{"compound": "HfZrN2", "space_group": "P-6m2, No. 187", "system": "at the lattice parameters of HfTiN2", "method": "rSCAN", "total DOS at the Fermi energy [states/eV per atom]": 0.236}
{"compound": "GeSb", "space_group": "Fm-3m, No. 225", "system": "+1% (001) biaxial strain", "method": "GGA-PBE", "remark": "doubtful", "total DOS at the Fermi energy [states/eV per atom]": 0.552}
{"compound": "RbAu5", "space_group": "P6/mmm, No. 191", "method": "WC", "total DOS at the Fermi energy [states/eV per atom]": 0.223}
{"compound": "VWC2", "space_group": "P-6m2, No. 187", "method": "GGA-PBEsol", "total DOS at the Fermi energy [states/eV per atom]": 0.512, "mean Fermi velocity ⟨v_F⟩ [10⁵ m/s]": 4.908}
{"compound": "In2ScTiO6", "space_group": "I4/m, No. 87", "system": "at the lattice parameters of La2ScTiO6", "method": "GGA-PBE", "total DOS at the Fermi energy [states/eV per atom]": 0.261}
{"compound": "rock-salt TaN", "method": "SCAN", "total DOS at the Fermi energy [states/eV per atom]": 0.401, "mean Fermi velocity ⟨v_F⟩ [10⁵ m/s]": 9.862, "modulus of rigidity (Hill average) [GPa]": 110.2, "isotropic Young's modulus in the Voigt–Reuss–Hill (VRH) scheme [GPa]": 300.2, "c11 [GPa]": 777.0, "c12 [GPa]": 155.1, "observed": "TaN (hcp): Young's modulus 575.6 GPa"}
{"compound": "Ca2HfVO6", "space_group": "P4/mmm, No. 123", "method": "r²SCAN", "total DOS at the Fermi energy [states/eV per atom]": 0.189, "spin polarisation in the vicinity of the Fermi level [%]": 100}
{"compound": "LaZrC4", "space_group": "C2/m", "method": "GGA-PBE", "total DOS at the Fermi energy [states/eV per atom]": 0.270}
{"compound": "LuNbC2", "space_group": "R-3m, No. 166", "system": "at the lattice parameters of ScNbC2", "method": "r²SCAN", "total DOS at the Fermi energy [states/eV per atom]": 0.137}
{"compound": "Si4Ge3C", "space_group": "P-43m, No. 215", "system": "-1.5% uniaxial strain parallel to [111]", "method": "MS2", "total DOS at the Fermi energy [states/eV per atom]": 0.029}
{"compound": "Ca2TiCrO6", "space_group": "P4/mmm", "method": "GGA-PBEsol", "total DOS at the Fermi energy [states/eV per atom]": 0.312, "spin polarisation in the vicinity of the Fermi level [%]": 93.61, "largest local spin magnetic moment μ_spin [Bohr magnetons]": 1.469}
{"compound": "Cd2BiBr", "space_group": "P-6m2, No. 187", "system": "at the lattice parameters of Mn2BiBr", "method": "GGA-PBE", "total DOS at the Fermi energy [states/eV per atom]": 0.417, "mean Fermi velocity ⟨v_F⟩ [10⁵ m/s]": 5.786}